Computed values

| Crystal | Symmetry | System | Theory | Result |
|---|---|---|---|---|
| AlMg2N12Ti9 | No. 160 | - | r2SCAN | width of the transparency window above the lowest plasmon 0.00 eV; width of the photon-energy range with indefinite permittivity 0.23 eV; chroma C* 29; CIELAB lightness 52; a* (redness/greenness) 29; CIELAB b* 3 |
| Na6O14Ti7 | No. 148 | - | r2SCAN | net magnetization 0.00 Bohr magnetons per atom |
| B2NiO6Ti | No. 148 | - | r²SCAN+U | heat of formation -2.58 eV per atom |
| AsGe2Hg2P3 | No. 5 | (40-1) facet | r2SCAN | surface energy σ 0.57 J m⁻² |
| Hf3O8Sn | No. 71 | - | r2SCAN | shear modulus of elasticity 105 GPa; elastic modulus 271 GPa |
| B3GdO6 | No. 167 | - | HSE06 | computed Eg^dir 6.08 eV |
| BaLa2O7W | No. 14 | - | DD-r²SCANH with spin-orbit coupling | computed band gap Eg 5.07 eV |
| CuHgO2 | No. 12 | temperature: 300, grain: 50 | Boltzmann equation in PET-OMat, on a structure that the potential relaxed and DFT didn't | orientationally averaged κph at T = 300 K from the BTE with MLIP force constants 9.55 W m-1 K-1; maximum directional lattice thermal conductivity κ_lat at T = 300 K (BTE with MLIP force constants) 17.47 W m-1 K-1; lattice thermal conductivity along the least conductive direction at 300 K (BTE, machine-learned potential) 1.50 W m-1 K-1; highest-to-lowest directional ratio of lattice thermal conductivity κl at 300 K obtained by solving the BTE with a machine learning potential (MLP) 11.61; direction-averaged LTC in the isotopically pure limit at 300 K (MLP-based phonon BTE) 9.64 W m-1 K-1; average phonon linewidth-to-frequency ratio at 300 K from the Boltzmann transport equation with a machine-learned interatomic potential 2.37 % |
| MgAs2Te4 | R-3m | - | vdW-DF-cx | calculated density 5.85 g cm⁻³; energy relative to competing phases 36 meV/atom |
| TaRuOsIn | F-43m | - | HSE06 | computed band gap Eg 0.32 eV |
| Au3In2La | No. 194 | - | r²SCAN, from the optical spectrum | intraband plasma energy ħω_p 4.46 eV |
| Zr2Ti6Tc | P-31m | - | r2SCAN | net magnetization 0.00 Bohr magnetons per atom |
| AlSnSr | No. 194 | - | r2SCAN | ω_log (r2SCAN) 11.1 meV; λ⟨ω²⟩ (r2SCAN) 56 meV² |
| B6Mg4O12S | No. 217 | (110) facet | r2SCAN | surface energy σ 1.24 J m⁻² |
| Cl2S4Sc5 | No. 164 | - | r2SCAN | bulk modulus B0 38 GPa |
| ilmenite-type O3SiZn | No. 148 | - | HSE06 | computed Eg^dir 6.18 eV |